DFT results

According to BEEF-vdW, K<sub>2</sub>CdGeO<sub>4</sub> [#82] has a formation energy of -1.66 eV per atom. At the PET-OMat-S (machine-learned potential) level, Al<sub>3</sub>PAsSb [#21] (under uniaxial strain of -1% in the [010] direction) shows a mean lattice thermal conductivity at 300 K of 21.09 W/(m K) and a mean lattice thermal conductivity at 300 K with a single isotope of each element of 21.36 W/(m K).